Compound	Symmetry	System	Theory	Electron affinity [eV]
LiOH	P4/nmm	sheet, N = 4 layers	r2SCAN+D4	0.58